Relaxed structures from a DFT study of Cu on Si's site at the 90° Shockley partial in Si (Fd-3m)

They can include metastable forms and reference structures, such as a clean host or a free molecule. Learned potentials proposed many of the starting structures, and made any amorphous part.

The defect in the dipole's cell (CuSi575, charge -1), relaxed in r2SCAN:
576
Lattice="18.8602 -18.9094 0.0129 21.0645 18.9094 -0.0214 0 0 15.3992" pbc="T T T"
Si 19.638 -16.151 0.02
Si 21.827 -15.351 0.019
Si 15.074 -12.993 0.016
Si 21.739 -12.993 0.013
Si 17.295 -12.2 0.017
Si 23.924 -12.166 0.011
Si 10.551 -9.86 0.018
Si 17.269 -9.834 0.011
Si 23.904 -9.824 0.006
Si 19.496 -9.05 0.008
Si 19.535 -6.688 0.005
Si 8.257 -5.883 0.011
Si 15.079 -5.895 0.002
Si 28.352 -5.945 0.026
Si 15.183 -3.529 -0.001
Si 3.668 -2.759 0.021
Si 17.751 -0.406 0.008
Si 1.075 0.395 0.032
Si 20.265 2.747 0.002
Si 34.016 2.71 0.018
Si 7.339 2.784 0.001
Si 13.746 2.891 0.015
Si 22.516 3.542 -0.001
Si 15.955 3.605 0.005
Si 36.224 3.551 0.008
Si 29.362 5.839 0.024
Si 16.012 5.942 0.009
Si 22.617 5.902 0.002
Si 31.611 6.649 0
Si 18.223 6.711 0.003
Si 24.861 6.681 0.003
Si 11.641 9.044 -0.004
Si 24.888 9.048 0.003
Si 18.239 9.059 0.007
Si 13.837 9.832 0.027
Si 27.125 9.832 0.015
Si 20.448 9.85 0
Si 20.409 12.207 -0.001
Si 27.098 12.207 0.003
Si 15.999 12.943 -0.007
Si 22.619 12.996 -0.004
Si 22.521 15.354 -0.006
Si 18.074 16.132 -0.011
Si 28.417 -3.595 0.07
Si 3.341 -0.4 0.082
Si 7.629 0.423 0.072
Si 29.332 3.444 0.051
Si 13.802 12.169 0.052
Si 30.622 -2.859 0.21
Si 13.355 0.609 0.26
Si 31.139 -0.605 0.677
Si 11.14 0.611 1.253
Si 33.341 -0.602 1.674
Si 11.727 -3.424 1.804
Si 23.332 0.382 1.85
Si 10.581 2.86 1.76
Si 16.323 -16.146 1.945
Si 18.524 -15.345 1.946
Si 18.425 -12.988 1.939
Si 25.025 -12.964 1.922
Si 13.899 -12.251 1.939
Si 20.632 -12.198 1.936
Si 13.898 -9.859 1.93
Si 20.603 -9.842 1.931
Si 27.189 -9.825 1.906
Si 16.139 -9.06 1.937
Si 29.408 -9.104 1.93
Si 9.431 -9.037 1.944
Si 22.812 -9.044 1.931
Si 29.4 -6.784 1.941
Si 16.177 -6.683 1.937
Si 22.845 -6.693 1.926
Si 9.436 -6.633 1.931
Si 18.427 -5.906 1.93
Si 25.061 -5.914 1.918
Si 11.691 -5.822 1.868
Si 25.16 -3.56 1.909
Si 18.552 -3.542 1.922
Si 33.755 -2.892 1.948
Si 20.816 -2.756 1.897
Si 14.069 -2.703 1.903
Si 21.062 -0.402 1.903
Si 27.618 -0.418 1.876
Si 37.704 0.402 1.921
Si 23.627 2.736 1.91
Si 4.074 2.758 1.935
Si 16.97 2.756 1.935
Si 32.732 3.389 1.934
Si 19.197 3.546 1.929
Si 25.916 3.5 1.911
Si 6.226 3.603 1.905
Si 12.716 3.721 1.923
Si 32.722 5.805 1.922
Si 19.295 5.903 1.929
Si 25.987 5.876 1.92
Si 12.737 6.027 1.936
Si 14.948 6.741 1.935
Si 21.52 6.698 1.926
Si 8.344 6.762 1.862
Si 28.265 9.036 1.939
Si 14.945 9.071 1.947
Si 21.548 9.06 1.928
Si 17.144 9.85 1.933
Si 23.773 9.851 1.925
Si 17.101 12.194 1.931
Si 23.744 12.215 1.926
Si 19.295 12.989 1.926
Si 25.97 13.01 1.928
Si 19.19 15.339 1.916
Si 21.379 16.141 1.917
Si 21.075 18.501 1.93
Si 31.59 -6.012 2.032
Si 4.822 -3.534 1.952
Si 27.368 -2.776 1.959
Si 7.051 -2.708 1.958
Si 14.538 -0.375 2.006
Si 4.474 0.411 2.002
Si 16.757 0.401 1.956
Si 30.383 2.653 2.034
Si 28.249 6.637 1.961
Si 31.592 -3.688 2.134
Si 6.788 -0.342 2.107
Si 29.812 0.346 2.331
Si 11.24 -0.346 3.462
Si 34.249 0.338 3.689
Si 9.47 3.677 3.695
Si 26.093 -9.073 3.837
Si 12.779 -9.028 3.846
Si 26.096 -6.745 3.847
Si 12.799 -6.629 3.823
Si 21.754 -5.906 3.849
Si 28.337 -3.734 3.842
Si 21.861 -3.55 3.837
Si 24.083 -2.76 3.827
Si 10.664 -2.651 3.753
Si 24.302 -0.405 3.816
Si 36.56 -0.416 3.792
Si 26.517 0.379 3.766
Si 20.277 2.746 3.85
Si 33.985 2.705 3.833
Si 13.691 2.775 3.828
Si 22.529 3.537 3.838
Si 36.209 3.532 3.839
Si 22.628 5.904 3.845
Si 9.451 6.002 3.764
Si 24.871 6.695 3.839
Si 24.904 9.069 3.844
Si 27.141 12.257 3.848
Si 22.497 15.342 3.848
Si 19.645 -16.148 3.871
Si 21.831 -15.344 3.871
Si 15.066 -13.01 3.859
Si 21.735 -12.994 3.862
Si 17.289 -12.213 3.861
Si 23.928 -12.197 3.856
Si 10.549 -9.867 3.863
Si 23.894 -9.853 3.853
Si 17.267 -9.848 3.857
Si 19.492 -9.06 3.855
Si 19.53 -6.7 3.852
Si 28.311 -6.043 3.859
Si 15.063 -5.869 3.86
Si 8.321 -5.802 3.864
Si 34.815 -3.611 3.9
Si 15.146 -3.492 3.862
Si 8.309 -3.388 3.854
Si 3.639 -2.769 3.869
Si 17.447 -2.744 3.853
Si 3.329 -0.407 3.873
Si 17.736 -0.394 3.916
Si 1.097 0.402 3.851
Si 13.439 0.419 3.9
Si 20.008 0.392 3.864
Si 26.985 2.708 3.871
Si 7.296 2.888 3.856
Si 15.905 3.555 3.857
Si 29.355 5.828 3.916
Si 15.991 5.909 3.861
Si 31.609 6.638 3.856
Si 18.206 6.69 3.854
Si 11.643 6.767 3.855
Si 18.228 9.042 3.856
Si 11.636 9.087 3.864
Si 13.852 9.815 3.885
Si 20.437 9.84 3.855
Si 27.146 9.866 3.855
Si 13.833 12.137 3.923
Si 20.398 12.197 3.855
Si 16.01 12.956 3.872
Si 22.607 12.986 3.85
Si 18.103 16.146 3.851
Si 29.322 3.429 3.979
Si 30.465 -2.87 4.052
Si 7.703 0.598 4.123
Si 29.904 -0.615 4.535
Si 9.908 0.601 5.122
Si 27.689 -0.607 5.513
Si 10.447 2.844 5.627
Si 11.72 -3.434 5.737
Si 27.296 -2.893 5.718
Si 33.404 -0.43 5.722
Si 37.688 0.393 5.714
Si 8.357 6.743 5.713
Si 21.093 18.509 5.748
Si 16.297 -16.156 5.79
Si 18.505 -15.358 5.794
Si 18.413 -12.999 5.79
Si 25.024 -12.949 5.795
Si 13.941 -12.204 5.784
Si 20.622 -12.209 5.788
Si 20.591 -9.853 5.784
Si 13.919 -9.828 5.77
Si 27.194 -9.833 5.759
Si 22.799 -9.062 5.777
Si 29.398 -9.068 5.798
Si 9.43 -9.042 5.789
Si 16.155 -9.046 5.78
Si 16.19 -6.679 5.775
Si 22.823 -6.715 5.776
Si 29.386 -6.744 5.817
Si 9.436 -6.642 5.785
Si 18.435 -5.905 5.777
Si 25.033 -5.946 5.771
Si 11.686 -5.83 5.762
Si 4.81 -3.552 5.782
Si 25.092 -3.609 5.758
Si 18.549 -3.546 5.773
Si 20.8 -2.753 5.771
Si 33.69 -2.794 5.8
Si 7.022 -2.711 5.771
Si 14.034 -2.698 5.814
Si 21.076 -0.402 5.784
Si 4.315 0.405 5.824
Si 16.601 0.405 5.842
Si 23.316 0.4 5.769
Si 16.96 2.749 5.783
Si 4.078 2.769 5.783
Si 23.605 2.753 5.775
Si 19.195 3.537 5.774
Si 25.873 3.546 5.77
Si 32.857 3.509 5.79
Si 6.236 3.626 5.8
Si 12.662 3.576 5.753
Si 12.704 5.92 5.763
Si 19.294 5.898 5.777
Si 25.969 5.908 5.773
Si 32.785 5.884 5.776
Si 14.912 6.697 5.789
Si 21.523 6.687 5.773
Si 28.227 6.674 5.808
Si 14.926 9.039 5.812
Si 21.549 9.049 5.776
Si 28.257 9.058 5.786
Si 17.134 9.819 5.784
Si 23.775 9.836 5.774
Si 17.101 12.162 5.789
Si 23.741 12.201 5.772
Si 19.288 12.988 5.782
Si 25.964 12.994 5.772
Si 19.186 15.345 5.79
Si 21.379 16.144 5.78
Si 31.59 -6.003 5.856
Si 31.569 -3.68 5.929
Si 6.524 -0.377 5.884
Si 14.277 -0.337 5.945
Si 30.633 2.685 5.889
Si 31.221 0.375 6.181
Si 9.815 -0.377 7.309
Si 26.782 0.361 7.522
Si 10.412 -2.684 7.595
Si 24.471 -0.415 7.633
Si 34.503 0.365 7.615
Si 27.024 2.714 7.649
Si 9.466 3.667 7.585
Si 9.442 5.988 7.638
Si 19.638 -16.151 7.72
Si 21.827 -15.351 7.719
Si 15.072 -12.995 7.715
Si 21.738 -12.993 7.712
Si 17.293 -12.202 7.716
Si 23.923 -12.165 7.71
Si 10.552 -9.858 7.716
Si 17.267 -9.836 7.711
Si 23.902 -9.823 7.705
Si 19.492 -9.052 7.709
Si 12.789 -9.048 7.697
Si 26.108 -9.041 7.684
Si 12.821 -6.664 7.674
Si 19.531 -6.691 7.708
Si 26.131 -6.7 7.697
Si 8.258 -5.882 7.71
Si 15.08 -5.895 7.704
Si 21.76 -5.903 7.705
Si 28.337 -5.921 7.736
Si 28.358 -3.572 7.665
Si 34.74 -3.629 7.732
Si 8.185 -3.51 7.698
Si 15.185 -3.53 7.703
Si 21.88 -3.544 7.699
Si 3.67 -2.759 7.723
Si 17.463 -2.757 7.703
Si 24.121 -2.763 7.701
Si 17.752 -0.407 7.711
Si 36.711 -0.412 7.672
Si 1.075 0.395 7.734
Si 19.992 0.395 7.692
Si 20.266 2.746 7.704
Si 34.013 2.705 7.719
Si 7.34 2.784 7.7
Si 13.747 2.89 7.715
Si 29.333 3.448 7.742
Si 22.517 3.541 7.704
Si 36.221 3.549 7.707
Si 15.956 3.604 7.706
Si 29.362 5.841 7.718
Si 16.013 5.94 7.712
Si 22.618 5.901 7.703
Si 11.646 6.731 7.68
Si 18.224 6.711 7.704
Si 24.862 6.68 7.707
Si 31.611 6.651 7.699
Si 24.889 9.048 7.705
Si 11.634 9.051 7.694
Si 18.24 9.058 7.711
Si 13.832 9.833 7.736
Si 20.448 9.849 7.702
Si 27.125 9.831 7.715
Si 20.409 12.206 7.704
Si 27.099 12.206 7.702
Si 15.989 12.945 7.705
Si 22.619 12.995 7.699
Si 22.524 15.354 7.7
Si 18.053 16.13 7.715
Si 3.342 -0.4 7.782
Si 7.63 0.422 7.771
Si 13.791 12.169 7.787
Si 30.571 -2.855 7.881
Si 13.356 0.607 7.961
Si 31.122 -0.603 8.365
Si 11.14 0.612 8.952
Si 33.316 -0.607 9.374
Si 11.726 -3.424 9.505
Si 27.624 -0.417 9.542
Si 10.581 2.862 9.459
Si 16.321 -16.145 9.644
Si 18.522 -15.346 9.645
Si 18.424 -12.988 9.638
Si 25.022 -12.97 9.62
Si 13.9 -12.248 9.638
Si 20.631 -12.199 9.635
Si 13.899 -9.856 9.63
Si 20.605 -9.841 9.63
Si 27.183 -9.837 9.603
Si 16.14 -9.059 9.638
Si 29.394 -9.097 9.621
Si 9.432 -9.037 9.643
Si 22.813 -9.043 9.632
Si 16.179 -6.683 9.639
Si 22.859 -6.689 9.625
Si 9.436 -6.634 9.63
Si 18.428 -5.905 9.635
Si 25.076 -5.905 9.63
Si 11.691 -5.822 9.568
Si 18.549 -3.542 9.639
Si 25.237 -3.55 9.609
Si 20.809 -2.757 9.63
Si 27.467 -2.764 9.614
Si 14.068 -2.702 9.606
Si 21.067 -0.403 9.609
Si 23.34 0.381 9.56
Si 37.699 0.402 9.621
Si 23.631 2.734 9.615
Si 4.072 2.755 9.634
Si 16.971 2.755 9.636
Si 32.734 3.399 9.631
Si 19.198 3.545 9.631
Si 25.923 3.488 9.612
Si 6.224 3.599 9.603
Si 12.714 3.726 9.62
Si 32.725 5.811 9.621
Si 19.296 5.901 9.63
Si 25.99 5.867 9.62
Si 12.732 6.033 9.631
Si 14.945 6.741 9.637
Si 21.521 6.697 9.628
Si 8.34 6.754 9.557
Si 28.266 9.033 9.638
Si 21.55 9.058 9.629
Si 23.775 9.848 9.627
Si 17.141 9.851 9.634
Si 17.096 12.195 9.638
Si 23.747 12.212 9.626
Si 19.29 12.989 9.629
Si 25.973 13.009 9.628
Si 19.187 15.34 9.625
Si 21.377 16.141 9.621
Si 21.07 18.5 9.629
Si 29.343 -6.781 9.674
Si 31.529 -6 9.745
Si 4.827 -3.535 9.651
Si 33.622 -2.91 9.678
Si 7.054 -2.708 9.656
Si 14.538 -0.375 9.708
Si 4.475 0.409 9.702
Si 16.757 0.4 9.659
Si 30.39 2.668 9.725
Si 28.251 6.633 9.66
Si 14.941 9.07 9.653
Si 6.789 -0.343 9.807
Si 31.395 -3.676 9.894
Si 29.803 0.374 10.015
Si 11.238 -0.344 11.161
Cu 28.199 -3.805 11.447
Si 34.237 0.342 11.384
Si 9.469 3.678 11.394
Si 26.068 -9.118 11.533
Si 12.78 -9.028 11.546
Si 26.093 -6.81 11.538
Si 12.799 -6.628 11.524
Si 21.769 -5.906 11.549
Si 21.914 -3.553 11.546
Si 24.161 -2.778 11.532
Si 10.662 -2.65 11.453
Si 24.325 -0.419 11.516
Si 36.549 -0.413 11.489
Si 26.542 0.348 11.463
Si 1.094 0.399 11.548
Si 33.982 2.711 11.531
Si 13.688 2.779 11.526
Si 22.531 3.538 11.54
Si 36.207 3.535 11.538
Si 22.63 5.903 11.546
Si 9.449 6.002 11.462
Si 24.876 6.685 11.542
Si 24.907 9.062 11.546
Si 27.143 12.254 11.548
Si 22.609 12.986 11.549
Si 22.505 15.342 11.544
Si 18.068 16.146 11.542
Si 19.64 -16.153 11.57
Si 21.824 -15.354 11.57
Si 15.067 -13.007 11.559
Si 21.725 -13.008 11.561
Si 17.291 -12.212 11.561
Si 23.914 -12.219 11.555
Si 10.55 -9.866 11.563
Si 23.876 -9.884 11.551
Si 17.271 -9.846 11.557
Si 19.497 -9.059 11.556
Si 19.54 -6.698 11.553
Si 28.25 -6.026 11.583
Si 15.063 -5.869 11.561
Si 8.321 -5.803 11.564
Si 34.769 -3.609 11.59
Si 15.143 -3.492 11.566
Si 8.31 -3.389 11.554
Si 3.644 -2.769 11.566
Si 17.442 -2.744 11.562
Si 3.328 -0.409 11.572
Si 17.737 -0.394 11.618
Si 13.436 0.422 11.599
Si 20.011 0.393 11.566
Si 20.279 2.746 11.551
Si 26.994 2.684 11.573
Si 7.295 2.887 11.555
Si 15.904 3.554 11.556
Si 29.358 5.824 11.616
Si 15.989 5.907 11.56
Si 31.609 6.64 11.555
Si 18.205 6.689 11.552
Si 11.639 6.772 11.551
Si 18.228 9.041 11.553
Si 11.624 9.091 11.558
Si 13.838 9.825 11.582
Si 20.437 9.839 11.553
Si 27.148 9.863 11.555
Si 13.807 12.151 11.619
Si 20.4 12.195 11.552
Si 15.989 12.957 11.571
Si 29.328 3.426 11.68
Si 30.182 -2.814 11.842
Si 7.703 0.597 11.823
Si 29.904 -0.519 12.247
Si 9.908 0.602 12.823
Si 27.729 -0.596 13.234
Si 10.446 2.846 13.327
Si 25.29 -3.63 13.404
Si 11.716 -3.434 13.438
Si 27.574 -2.928 13.425
Si 33.406 -0.422 13.423
Si 37.687 0.395 13.407
Si 8.355 6.737 13.415
Si 21.092 18.508 13.445
Si 16.296 -16.154 13.489
Si 18.505 -15.357 13.493
Si 18.415 -12.997 13.49
Si 25.021 -12.954 13.494
Si 13.945 -12.198 13.484
Si 20.624 -12.208 13.487
Si 20.597 -9.851 13.484
Si 13.922 -9.824 13.47
Si 27.193 -9.843 13.456
Si 22.806 -9.061 13.474
Si 29.398 -9.08 13.506
Si 9.43 -9.044 13.49
Si 16.158 -9.044 13.479
Si 29.362 -6.767 13.486
Si 16.193 -6.677 13.475
Si 22.843 -6.711 13.475
Si 9.435 -6.643 13.486
Si 25.063 -5.958 13.453
Si 31.554 -5.988 13.545
Si 18.44 -5.904 13.475
Si 11.684 -5.83 13.462
Si 4.811 -3.552 13.482
Si 18.562 -3.546 13.471
Si 20.821 -2.756 13.462
Si 33.64 -2.79 13.482
Si 7.023 -2.711 13.471
Si 14.028 -2.696 13.514
Si 21.085 -0.404 13.482
Si 4.314 0.403 13.523
Si 16.599 0.406 13.541
Si 23.325 0.396 13.459
Si 16.958 2.75 13.482
Si 23.609 2.749 13.474
Si 4.076 2.767 13.483
Si 19.194 3.539 13.472
Si 25.881 3.527 13.471
Si 32.863 3.522 13.49
Si 6.234 3.622 13.5
Si 12.659 3.58 13.452
Si 12.7 5.925 13.461
Si 19.294 5.899 13.476
Si 25.974 5.895 13.476
Si 32.79 5.893 13.475
Si 14.91 6.698 13.485
Si 21.522 6.688 13.471
Si 28.229 6.67 13.509
Si 14.924 9.04 13.5
Si 21.55 9.05 13.474
Si 28.257 9.054 13.487
Si 17.133 9.818 13.479
Si 23.775 9.836 13.472
Si 17.101 12.161 13.476
Si 23.742 12.201 13.47
Si 19.288 12.988 13.474
Si 25.965 12.994 13.471
Si 19.189 15.345 13.466
Si 21.382 16.145 13.468
Si 31.491 -3.656 13.592
Si 6.524 -0.377 13.583
Si 14.275 -0.336 13.644
Si 30.643 2.701 13.599
Si 31.242 0.405 13.904
Si 9.814 -0.377 15.009
Si 26.781 0.344 15.23
Si 24.195 -2.775 15.328
Si 10.41 -2.684 15.295
Si 24.476 -0.419 15.326
Si 34.515 0.373 15.31
Si 9.465 3.667 15.288
Si 9.442 5.989 15.341
Si 12.789 -9.049 15.397
Si 26.112 -9.045 15.382
Si 12.821 -6.664 15.373
Si 26.138 -6.705 15.395
Si 21.767 -5.903 15.396
Si 34.769 -3.63 15.38
Si 8.183 -3.51 15.399
Si 21.927 -3.546 15.371
Si 17.462 -2.757 15.394
Si 36.72 -0.41 15.368
Si 19.992 0.396 15.385
Si 27.025 2.703 15.365
Si 11.648 6.725 15.388
